Computed values

RuO2 (P42/mnm, No. 136), rutile-type lattice, shear plane (001), shear direction [010], with relaxation of all other stresses | r2SCAN | length of the most stretched Ru–O bond at 17.5% shear strain 2.039 angstrom | length of the most stretched Ru–O bond at 21% shear strain 2.050 angstrom | length of the most stretched Ru–O bond at 24.5% shear strain 2.060 angstrom | length of the most stretched Ru–O bond at 28% shear strain 2.071 angstrom | length of the most stretched Ru–O bond at 31.5% shear strain 2.084 angstrom | length of the most stretched Ru–O bond at 33.7% shear strain 2.086 angstrom